## Zn3Se2Cl2 (P-4m2)
G0W0@r2SCAN (with r2SCAN's spin-orbit coupling added) results
calculated lowest direct G₀W₀ quasiparticle gap including SOC: 3.76 eV
calculated energy of the minimum direct gap above E_g in G₀W₀ with SO coupling: 0.00 eV

## zinc silicon diarsenide (P-4m2)
G0W0@r2SCAN (with r2SCAN's spin-orbit coupling added) results
calculated lowest direct G₀W₀ quasiparticle gap including SOC: 1.07 eV
calculated energy of the minimum direct gap above E_g in G₀W₀ with SO coupling: 0.13 eV

## Si8BC8P (P3m1)
G0W0@r2SCAN results
calculated lowest direct G₀W₀ quasiparticle gap including SOC: 3.64 eV
calculated energy of the minimum direct gap above E_g in G₀W₀ with SO coupling: 1.81 eV

## ZnGa2SiN4 (Pmn21)
G0W0@r2SCAN (with r2SCAN's spin-orbit coupling added) results
calculated lowest direct G₀W₀ quasiparticle gap including SOC: 4.49 eV
calculated energy of the minimum direct gap above E_g in G₀W₀ with SO coupling: 0.05 eV

## Pb2GeTa4O13 (P1)
G0W0@r2SCAN (with r2SCAN's spin-orbit coupling added) results
calculated lowest direct G₀W₀ quasiparticle gap including SOC: 4.02 eV
calculated energy of the minimum direct gap above E_g in G₀W₀ with SO coupling: 0.04 eV

## cubic K2Sn2O3
G0W0@r2SCAN (with r2SCAN's spin-orbit coupling added) results
calculated lowest direct G₀W₀ quasiparticle gap including SOC: 2.39 eV
calculated energy of the minimum direct gap above E_g in G₀W₀ with SO coupling: 0.03 eV

## Sr3PbSeS3 (P4/mmm)
G0W0@r2SCAN (with r2SCAN's spin-orbit coupling added) results
calculated lowest direct G₀W₀ quasiparticle gap including SOC: 1.50 eV
calculated energy of the minimum direct gap above E_g in G₀W₀ with SO coupling: 0.00 eV

## NH4LiZnBr4 (Pna21)
G0W0@r2SCAN (with r2SCAN's spin-orbit coupling added) results
calculated lowest direct G₀W₀ quasiparticle gap including SOC: 6.73 eV
calculated energy of the minimum direct gap above E_g in G₀W₀ with SO coupling: 0.00 eV

## silicon ditelluride (P2_1/c)
G0W0@r2SCAN (with r2SCAN's spin-orbit coupling added) results
calculated lowest direct G₀W₀ quasiparticle gap including SOC: 1.80 eV
calculated energy of the minimum direct gap above E_g in G₀W₀ with SO coupling: 0.00 eV

## ordered Cs0.5K0.5I (Fd-3m)
G0W0@r2SCAN (with r2SCAN's spin-orbit coupling added) results
calculated lowest direct G₀W₀ quasiparticle gap including SOC: 6.15 eV
calculated energy of the minimum direct gap above E_g in G₀W₀ with SO coupling: 0.00 eV

## K2Li2SrBi2 (R-3m)
G0W0@r2SCAN (with r2SCAN's spin-orbit coupling added) results
calculated lowest direct G₀W₀ quasiparticle gap including SOC: 0.96 eV
calculated energy of the minimum direct gap above E_g in G₀W₀ with SO coupling: 0.11 eV

## olivine-type Mg2GeS4
G0W0@r2SCAN (with r2SCAN's spin-orbit coupling added) results
calculated lowest direct G₀W₀ quasiparticle gap including SOC: 4.34 eV
calculated energy of the minimum direct gap above E_g in G₀W₀ with SO coupling: 0.13 eV

## Sr2Pb (Fm-3m)
G0W0@r2SCAN (with r2SCAN's spin-orbit coupling added) results
calculated lowest direct G₀W₀ quasiparticle gap including SOC: 0.85 eV
calculated energy of the minimum direct gap above E_g in G₀W₀ with SO coupling: 0.14 eV

## tetragonal strontium molybdate(VI)
G0W0@r2SCAN (with r2SCAN's spin-orbit coupling added) results
calculated lowest direct G₀W₀ quasiparticle gap including SOC: 6.22 eV
calculated energy of the minimum direct gap above E_g in G₀W₀ with SO coupling: 0.00 eV

## divanadium pentoxide (Pmmn)
G0W0@r2SCAN results
calculated lowest direct G₀W₀ quasiparticle gap including SOC: 4.32 eV
calculated energy of the minimum direct gap above E_g in G₀W₀ with SO coupling: 0.36 eV

## Ba2HfTiO6 (Fm-3m)
G0W0@r2SCAN (with r2SCAN's spin-orbit coupling added) results
calculated lowest direct G₀W₀ quasiparticle gap including SOC: 4.32 eV
calculated energy of the minimum direct gap above E_g in G₀W₀ with SO coupling: 0.00 eV

## Ge2SeS (R3m)
G0W0@r2SCAN (with r2SCAN's spin-orbit coupling added) results
calculated lowest direct G₀W₀ quasiparticle gap including SOC: 0.69 eV
calculated energy of the minimum direct gap above E_g in G₀W₀ with SO coupling: 0.11 eV

## ZnTeO4 (Cmmm)
G0W0@r2SCAN (with r2SCAN's spin-orbit coupling added) results
calculated lowest direct G₀W₀ quasiparticle gap including SOC: 2.64 eV
calculated energy of the minimum direct gap above E_g in G₀W₀ with SO coupling: 0.03 eV

## Be2VBO6 (C2)
G0W0@r2SCAN results
calculated lowest direct G₀W₀ quasiparticle gap including SOC: 4.79 eV
calculated energy of the minimum direct gap above E_g in G₀W₀ with SO coupling: 0.08 eV

## Be2TeSe (P-4m2)
G0W0@r2SCAN (with r2SCAN's spin-orbit coupling added) results
calculated lowest direct G₀W₀ quasiparticle gap including SOC: 3.01 eV
calculated energy of the minimum direct gap above E_g in G₀W₀ with SO coupling: 0.00 eV

## Ruddlesden-Popper Sr3Hf2O7 (Cmc2_1)
G0W0@r2SCAN (with r2SCAN's spin-orbit coupling added) results
calculated lowest direct G₀W₀ quasiparticle gap including SOC: 6.50 eV
calculated energy of the minimum direct gap above E_g in G₀W₀ with SO coupling: 0.00 eV

## bismuth orthoniobate (C2/c)
G0W0@r2SCAN (with r2SCAN's spin-orbit coupling added) results
calculated lowest direct G₀W₀ quasiparticle gap including SOC: 3.75 eV
calculated energy of the minimum direct gap above E_g in G₀W₀ with SO coupling: 0.08 eV

## ordered CdTe0.8S0.2 (R3m)
G0W0@r2SCAN (with r2SCAN's spin-orbit coupling added) results
calculated lowest direct G₀W₀ quasiparticle gap including SOC: 1.15 eV
calculated energy of the minimum direct gap above E_g in G₀W₀ with SO coupling: 0.00 eV

## Si2As2O7 (P3)
G0W0@r2SCAN (with r2SCAN's spin-orbit coupling added) results
calculated lowest direct G₀W₀ quasiparticle gap including SOC: 7.82 eV
calculated energy of the minimum direct gap above E_g in G₀W₀ with SO coupling: 0.05 eV

## ZnBeS2 (I-42d)
G0W0@r2SCAN (with r2SCAN's spin-orbit coupling added) results
calculated lowest direct G₀W₀ quasiparticle gap including SOC: 4.71 eV
calculated energy of the minimum direct gap above E_g in G₀W₀ with SO coupling: 0.00 eV

## AlGe2AsO8 (Immm)
G0W0@r2SCAN (with r2SCAN's spin-orbit coupling added) results
calculated lowest direct G₀W₀ quasiparticle gap including SOC: 4.02 eV
calculated energy of the minimum direct gap above E_g in G₀W₀ with SO coupling: 0.00 eV

## strontium chlorate (P2_1)
G0W0@r2SCAN (with r2SCAN's spin-orbit coupling added) results
calculated lowest direct G₀W₀ quasiparticle gap including SOC: 8.77 eV
calculated energy of the minimum direct gap above E_g in G₀W₀ with SO coupling: 0.00 eV

## rutile germanium(IV) oxide
G0W0@r2SCAN (with r2SCAN's spin-orbit coupling added) results
calculated lowest direct G₀W₀ quasiparticle gap including SOC: 4.40 eV
calculated energy of the minimum direct gap above E_g in G₀W₀ with SO coupling: 0.00 eV

## K3Bi2V3O12 (C2/c)
G0W0@r2SCAN (with r2SCAN's spin-orbit coupling added) results
calculated lowest direct G₀W₀ quasiparticle gap including SOC: 4.67 eV
calculated energy of the minimum direct gap above E_g in G₀W₀ with SO coupling: 0.01 eV

## B2P2O7F2 (P-1)
G0W0@r2SCAN results
calculated lowest direct G₀W₀ quasiparticle gap including SOC: 11.39 eV
calculated energy of the minimum direct gap above E_g in G₀W₀ with SO coupling: 0.00 eV

## LiAlC (Pnma)
G0W0@r2SCAN results
calculated lowest direct G₀W₀ quasiparticle gap including SOC: 1.98 eV
calculated energy of the minimum direct gap above E_g in G₀W₀ with SO coupling: 0.00 eV

## CsLaCd2Te2S2 (R-3m)
G0W0@r2SCAN (with r2SCAN's spin-orbit coupling added) results
calculated lowest direct G₀W₀ quasiparticle gap including SOC: 2.58 eV
calculated energy of the minimum direct gap above E_g in G₀W₀ with SO coupling: 0.00 eV